Calculated properties

ullmannite-type PdSbS, Ge-for-Sb substitution, 1 in 8 / PET-OMAD-S (machine-learned potential) / substitution energy -0.15 eV
ScCd3 (P63/mmc), (0001) surface, 7.4 Å film / GGA-PBE (remark: doubtful) / density of states within about 0.2 eV of the Fermi level 0.579 states/eV per atom
TiGe₂O₆ (C2), (001) surface plane, 5.8 Å film / DFT-LDA (remark: doubtful: it includes the strain energy of another functional's geometry) / surface energy 1.49 J/m2
TiO₂ (Pnma), (001) surface plane, 9.0 Å film / LDA+U (remark: doubtful: it includes the strain energy of another functional's geometry) / surface energy 1.00 J/m2; vs lab value: TiO2 (rutile, P42/mnm): mean surface energy 2.2 J/m² (anhydrous surface)
Li2PdO2 (Immm), (010) surface, 7.6 Å film / MACE-MPA-0+D3(BJ) (machine-learned potential) / surface energy 1.17 J/m2
ilmenite CdSnO₃, (0001) surface plane, 20.0 Å film / MACE-MPA-0 (machine-learned potential) / surface energy 0.63 J/m2
Si3CGe2 (P3m1), (11-20) surface, 9.1 Å film / GGA-PBEsol (remark: doubtful) / work function 4.53 eV
Cd₂AsBr (P3m1), (112̄0) surface plane, 6.7 Å film / PBE+D3(BJ) / ionization energy 5.20 eV
Mg2Sn2As3 (R3m), (11-20) surface, 6.1 Å film / GGA-PBE / work function 4.26 eV
LiFe2ZnAs2 (Pmma) / PET-OMat-S (machine-learned potential) / shear modulus (Hill average) 46.14 GPa / Young's modulus (Hill average) 119.2 GPa / Poisson's ratio (Hill average) 0.291 / longitudinal speed of sound in a polycrystal 4.947 km/s / transverse speed of sound in a polycrystal 2.684 km/s / elastic Debye temperature 366.3 K
GaAlAs₂ (Cm), (010) surface plane, 8.0 Å film / GGA-PBEsol / ionization energy 5.39 eV
Li₂SrGeS₄ (I4̄2m), Cl-for-S substitution, under +0.8% of biaxial strain in the (001) plane, 25% Cl / DFT-LDA / lattice constant a 6.503 Å / lattice constant c 7.702 Å / mean distance from the doped site to its 3 nearest neighbours 2.519 Å / change in volume per atom 2.213 %
NbSSe (P6̄m2), neutral Se vacancy, 24-atom cell / PBE+D3(BJ) / mean outward shift of the defect site's first shell of neighbours 0.173 Å / largest shift of a host atom 0.320 Å
rock-salt SnSe (Fm-3m), (110) surface, 6.3 Å film / DFT-LDA / work function 4.33 eV; vs lab value: SnSe (Pnma): work function 3.9 eV
PdAu₂ (I4/mmm), (001) surface plane, 18.1 Å film / GGA-PBEsol (remark: doubtful: the k-mesh, or the interpolation on it, may be too coarse) / density of states within about 0.2 eV of the Fermi level 0.409 states/eV per atom
AlB2-type ZrB₂, (112̄0) surface plane, 7.9 Å film / PET-MAD-S 1.6 (machine-learned potential) / surface energy 3.34 J/m2